Calculated properties

| Formula | Symmetry | Case | Method | Remark | Result |
|---|---|---|---|---|---|
| Mg7ZnO8 | P2/m | -1.5% biaxial strain in the (010) plane | PBE | - | average volume per atom 9.4 Å³/atom |
| Sn4S5Se3 | Cm, No. 8 | ε_biax = -2.4% in the (001) plane | PBEsol | doubtful: the gap is so narrow that the bands may be inverted | harmonic average of the effective mass of holes over crystal directions 0.626 mₑ |
| Ba2AlTaO6 | P4/mmm | -1% biaxial strain in the (100) plane | vdW-DF-C09 | - | CBM effective mass 0.40 mₑ |
| LiFeP | P4/nmm | +1.5% uniaxial strain along [001] | PET-MAD-S 1.6 (machine-learned potential) | - | strain energy 0.878 meV atom⁻¹; uniaxial tensile stress (negative in compression) 1.406 GPa |